DFT results

## a-Ta₂O₅:OH (4.7 per nm²) with O-Mo(C₆H₆)(C₆H₆·H)* from the O-H* + Mo(C₆H₆)₂ step, reaction Mo(C6H6)(C6H6·H)* + H2 → MoH(C6H6)* + C6H6·H2, 1.27 nm² surface unit cell
r2SCAN+rVV10 results
remark: one patch of a glass that a learned potential made; the slab has a lower form
length of the new Mo-H bond in the product: 1.71 Å